Si(110) covered with hydrogen except at the reacting site, band of the Si-H stretch of SiH bonded to three Si (2 modes per cell) at the reacting site before the step Cl* + H* → HCl(g) (at two bonded surface atoms (Si-Cl and Ge-H)), simulation cell of 1.3 nm² | rev-vdW-DF2 | intensity-weighted average harmonic wavenumber: 2103 cm⁻¹
β-trisilicon tetranitride, interstitial H neighboring a Ti dopant on a Si site (H<sub>i</sub>–Ti<sub>Si</sub>), charge +1, C1 symmetry, local vibrational mode: the 3rd highest of 4, a bend or wag of H across its bond to N | DFT-r2SCAN | mode frequency (harmonic): 1224 cm⁻¹ | harmonic LVM frequency for ¹⁵N instead of ¹⁴N at one nitrogen located 1.07 Å from the defect hydrogen: 1221 cm⁻¹
amorphous SiO<sub>2</sub> surface with 4.1 OH groups per nm², band of the Hf-N stretch of N bonded to two C and Hf (mixed with the rock of CH3 bonded to C; 2 modes per cell) at the reacting site after the step O-H* + O-Hf(NEtMe)3* → (O)2Hf(NEtMe)2* + HNEtMe (earlier: Hf(NEtMe)4 binds at O-H and loses NEtMe as HNEtMe), simulation cell of 1.5 nm² | DFT-PBEsol (remark: such values missed their lab check in r2SCAN+rVV10; one small patch, and a learned potential made the glass; the product may have lower forms) | intensity-weighted average harmonic wavenumber: 573 cm⁻¹
monoclinic hafnium dioxide (No. 14), interstitial H neighboring a Si dopant on a Hf site (H<sub>i</sub>–Si<sub>Hf</sub>), charge +1, C1 symmetry, local vibrational mode: the 4th highest of 6, mainly a stretch of O-Si | DFT-r2SCAN (remark: its lab check passed, but had no case like this) | mode frequency (harmonic): 886 cm⁻¹ | harmonic vibrational frequency with silicon-30 substituted for the defect's silicon-28 atom: 881 cm⁻¹ | ω<sub>harm</sub> (¹⁶O→¹⁸O, one O at 1.64 Å from defect Si): 854 cm⁻¹